| Crystal | Case | Functional | Remark | Thermochemical threshold at 0 K [eV] |
|---|---|---|---|---|
| gas-phase dissociative ionization e⁻ + Se(NMe2)(OH) → Se(OH) + NMe2⁺ (rearranged) + 2 e⁻ | - | CCSD(T)//ωB97X-D3(BJ) | not checked against measurements | 8.05 |
| gas-phase dissociative electron attachment e⁻ + SeMe(OSiMe3) → SeMe + OSiMe3⁻ | - | CCSD(T)//ωB97X-D3(BJ) | not checked against measurements | -0.16 |
| gas-phase dissociative electron attachment e⁻ + MgCl(NEtMe) → Mg(NEtMe) + Cl⁻ | - | ωB97M-V//ωB97X-D3(BJ) | not checked against measurements | 1.38 |
| gas-phase dissociative electron attachment e⁻ + SbCl2(NHtBu) → SbCl2⁻ + NHtBu | - | r²SCAN-D4//ωB97X-D3(BJ) | not checked against measurements; a ground state's spin is unsure | 0.78 |
| gas-phase ion-pair formation e⁻ + GaBr3(NHMe2) → GaBr3⁻ + HNMe2⁺ + e⁻ | - | CCSD(T)//ωB97X-D3(BJ) | not checked against measurements | 7.93 |
| gas-phase ion-pair formation e⁻ + YCl2(NMe2) → YCl2⁻ + NMe2⁺ (rearranged) + e⁻ | - | ωB97M-V//ωB97X-D3(BJ) | not checked against measurements | 7.97 |
| gas-phase ion-pair formation e⁻ + MnCp(CO)2(OH2) → Mn(CO)2(OH2)⁺ + Cp⁻ + e⁻ | - | r²SCAN-D4//ωB97X-D3(BJ) | not checked against measurements | 8.43 |
| gas-phase dissociative ionization e⁻ + MnEt(CO)5 → MnEt(CO)4 + CO⁺ + 2 e⁻ | - | B2GP-PLYP-D3(BJ)//ωB97X-D3(BJ) | not checked against measurements | 15.10 |
| gas-phase dissociative ionization e⁻ + SbH2(OSiMe3) → SbH(OSiMe3) + H⁺ + 2 e⁻ | - | PBE0-D3(BJ)//ωB97X-D3(BJ) | not checked against measurements | 16.25 |
| the gas-phase dissociative ionization e⁻ + CuCp(OH2) → CuCp⁺ + H2O + 2 e⁻ | - | CCSD(T)//ωB97X-D3(BJ) | not checked against measurements | 8.58 |
| gas-phase dissociative ionization e⁻ + MnCp(CO)(PH3) → MnCp(CO) + PH3⁺ + 2 e⁻ | - | B2GP-PLYP-D3(BJ)//ωB97X-D3(BJ) | not checked against measurements; a ground state's spin is unsure; spin-contaminated | 10.50 |
| gas-phase dissociative electron attachment e⁻ + Hf(iPr)Cl3 → HfCl3 + iPr⁻ | - | CCSD(T)//ωB97X-D3(BJ) | not checked against measurements | 3.27 |
| gas-phase dissociative electron attachment e⁻ + AcOtBu → OtBu⁻ + CH3CO | parent molecule: tert-butyl acetate | CCSD(T)//ωB97X-D3(BJ) | not checked against measurements | 2.36 |
| gas-phase dissociative ionization e⁻ + Mg(EtCp)(OH) → Mg(EtCp) + OH⁺ + 2 e⁻ | - | B2GP-PLYP-D3(BJ)//ωB97X-D3(BJ) | not checked against measurements | 17.58 |
| gas-phase dissociative electron attachment e⁻ + CoCp(vtms) → Co(vtms) + Cp⁻ | vtms: vinyltrimethylsilane | r²SCAN-D4//ωB97X-D3(BJ) | not checked against measurements; a ground state's spin is unsure | 2.31 |
| gas-phase dissociative electron attachment e⁻ + Hf(vinyl)(NMe2)3 → Hf(vinyl)(NMe2)2⁻ + NMe2 | - | B2GP-PLYP-D3(BJ)//ωB97X-D3(BJ) | not checked against measurements | 4.10 |
| gas-phase ion-pair formation e⁻ + Ta(NtBu)(NMe2) → Ta(NtBu)⁻ + NMe2⁺ (rearranged) + e⁻ | - | ωB97M-V//ωB97X-D3(BJ) | not checked against measurements | 9.01 |
| gas-phase ion-pair formation e⁻ + MgCp(OSiMe3) → MgCp⁺ + OSiMe3⁻ + e⁻ | - | PBE0-D3(BJ)//ωB97X-D3(BJ) | not checked against measurements | 8.63 |